Calculated properties

r2SCAN run on trigonal La2Pd2S (lanthanum palladium sulfide) (P-3m1, No. 164) finished: B_0 = 64 GPa
PBEsol run on tetragonal intermetallic VPt4 (I4/m, No. 87) finished: B_0 = 283 GPa
r2SCAN+rVV10 run on trigonal MgHg2Te3 (magnesium mercury telluride) (P3m1, No. 156) finished: B_0 = 41 GPa
r2SCAN run on orthorhombic Pa2ZrN3 (protactinium zirconium nitride) (Immm, No. 71) finished: B_0 = 194 GPa
r2SCAN+rVV10 run on cubic Ac3BiS3 (actinium bismuth sulfide) (P2_13, No. 198) finished: B_0 = 56 GPa
r2SCAN run on tetragonal Rb4W4O13 (rubidium tungsten oxide) (P4/mmm, No. 123) finished: B_0 = 131 GPa
PBEsol run on orthorhombic Rh6GeSiAs2 (Amm2, No. 38) finished: B_0 = 191 GPa
r2SCAN+rVV10 run on orthorhombic CuAsTe (Pnma, No. 62) finished: B_0 = 63 GPa
r2SCAN run on orthorhombic Cu3Sb (tricopper antimonide) (Cmcm, No. 63) finished: B_0 = 104 GPa
r2SCAN+rVV10 run on Ca4HfP2Se3 (R-3m) finished: B_0 = 68 GPa
r2SCAN run on triclinic CsNb4O10 (cesium niobium oxide) (P-1, No. 2) finished: B_0 = 42 GPa
r2SCAN run on orthorhombic Co2HfSi (cobalt hafnium silicide) (Cmcm, No. 63) finished: B_0 = 175 GPa
r2SCAN run on orthorhombic Co3Ni2Ga4Ge2 (cobalt nickel gallium germanide) (Immm, No. 71) finished: B_0 = 153 GPa
r2SCAN run on triclinic LiZn3InS5 (lithium zinc indium sulfide) (P1, No. 1) finished: B_0 = 60 GPa
r2SCAN run on CuPt-ordered InGaP2 (R3m) finished: B_0 = 75 GPa
r2SCAN+D4 run on monoclinic NbTeI (C2/m, No. 12) finished: B_0 = 28 GPa